Computed values

At the r²SCAN+rVV10 level, an Al atom (bonded to O and 2 C, and to O of the surface) of intact adsorbed AlMe2(OiPr) on α-Al₂O₃ (0001) (hydroxylated, bridging OH: 15.3 nm⁻²) (surface coverage 0.73 nm⁻²) shows a bond length Al-O of 1.78 Å, a shortest bond length Al-C of 1.97 Å, a longest bond length Al-C of 1.98 Å, a bond length Al-O (to the surface) of 1.91 Å and a height above the adsorbate-free surface's top heavy atom of 2.0 Å.